Simulation summary

Si(100)-(2×1), with one H on each dimer atom, band of the antisymmetric C-H stretch of CH3 bonded to O (the lower in wavenumber of 2 such; 2 modes per cell) at the reacting site after the step Si-H* + Si(nPr)(OMe)3 → Si-Si(nPr)(OMe)2* + MeOH, 1.2 nm² cell; r2SCAN+rVV10 (remark: the product may have lower forms); harmonic wavenumber of the band's lowest mode 3040 cm-1; harmonic wavenumber of the band's highest mode 3048 cm-1